We ran LDA on tetragonal Ba1 Hf1 N2 (P4/nmm) and found that its E_f is -1.63 eV per atom. When Mg4ZnSe5 (R3m) is calculated with r²SCAN+D4 (remark: doubtful: it includes the strain energy of another functional's geometry), the E_f is -1.34 eV per atom. We ran LAK on LaCoZnGa2 (I-4m2) (remark: doubtful: it includes the strain energy of another functional's geometry) and found that its E_f is -0.46 eV per atom. We ran WC on tetragonal Hg1 Mg1 S2 (P4̄m2) and found that its E_f is -0.82 eV per atom. We ran r²SCAN+D3(BJ) on Co3RhO8 (R-3m) (remark: doubtful) and found that its E_f is -0.91 eV per atom. When NiGaAs (P4/nmm) is calculated with GAM, the E_f is -0.18 eV per atom. We ran LDA on trigonal Al2 C2 Ca1 (P3̄m1) and found that its E_f is -0.32 eV per atom. We ran MACE-MPA-0 (machine-learned potential) on orthorhombic Ba1 O3 Sn1 (Pnma) and found that its E_f is -2.23 eV per atom. When tetragonal Ge1 Si1 Sn8 (I4̄) is calculated with MS-B86bl (remark: doubtful: it includes the strain energy of another functional's geometry), the E_f is 0.05 eV per atom. We ran PBEsol+D3(BJ) on KLi2As (Pmmn) and found that its E_f is -0.62 eV per atom. We ran PBEsol+D3(BJ) on rhombohedral Al1 C2 Cs1 S6 (R3̄) and found that its E_f is -0.46 eV per atom. We ran r²SCAN on trigonal Pb1 S1 Se1 Zn1 (P3m1) and found that its E_f is -0.72 eV per atom. We ran SCAN on Ru7Al (Fm-3m) (remark: doubtful: it includes the strain energy of another functional's geometry) and found that its E_f is 0.02 eV per atom. We ran MACE-MPA-0 (machine-learned potential) on orthorhombic Li1 N1 O2 (Amm2) and found that its E_f is -0.99 eV per atom. When Li1 N1 O2 (phase not stated) is measured, the formation enthalpy is -372.4 kJ/mol, or -0.9649 eV/atom (298 K). When hexagonal Lu1 O2 Rb1 (P6₃/mmc) is calculated with MACE-MPA-0 (machine-learned potential), the E_f is -2.90 eV per atom. We ran LDA on SnGeSe3 (R-3) (remark: doubtful: it includes the strain energy of another functional's geometry) and found that its E_f is -0.15 eV per atom.